| Formula | Space group | Functional | Remark | Formation enthalpy [eV atom⁻¹] |
|---|---|---|---|---|
| ordered Hg$_{0.4}$Zn$_{0.6}$S$_{0.4}$Te$_{0.6}$ | R3m, no. 160 | SG4 | doubtful: it includes the strain energy of another functional's geometry | -0.27 |
| PbB2HfSe6 | R-3 | LDA | - | -0.38 |
| Al$_{3}$GaIn$_{2}$P$_{6}$ | P31m, no. 157 | LDA | - | -0.43 |
| In$_{2}$ZnNb | P4/mmm, no. 123 | HSE06 | - | 0.03 |
| Co$_{3}$NiGeSi$_{3}$ | R3, no. 146 | PET-OMat-S (machine-learned potential) | - | -0.46 |
| W$_{3}$TiTa | I4mm, no. 107 | rMS-RPBEl | doubtful: it includes the strain energy of another functional's geometry | -0.05 |
| LiTiHf | P4/nmm, no. 129 | MS2 | doubtful: it includes the strain energy of another functional's geometry | 0.20 |
| MoScN$_{3}$ | Ama2, no. 40 | SCAN | doubtful: it includes the strain energy of another functional's geometry | -1.01 |
| LaNiAl3 | I4mm | PET-OMat-S (machine-learned potential) | - | -0.56 |
| SnSi$_{11}$ | P3m1, no. 156 | HSE06 | doubtful: it includes the strain energy of another functional's geometry | 0.08 |
| AlFeRh$_{2}$ | P4/mmm, no. 123 | r2SCAN | - | -0.70 |
| SnLiCsS$_{2}$ | C2/m, no. 12 | r2SCAN+D3(BJ)-ATM | doubtful: it includes the strain energy of another functional's geometry | -1.18 |
| ordered Al$_{0.25}$In$_{0.375}$Ga$_{0.375}$N | P3m1, no. 156 | LDA | doubtful: it includes the strain energy of another functional's geometry | -0.68 |
| Ti2Hf2CN3 | Imm2 | OFR2 | doubtful: it includes the strain energy of another functional's geometry | -1.77 |
| InAu$_{5}$ | P$\bar{6}$2m, no. 189 | r2SCAN | - | -0.10 |
| AlRu$_{2}$Mo | P4/mmm, no. 123 | SCAN+rVV10 | - | -0.47 |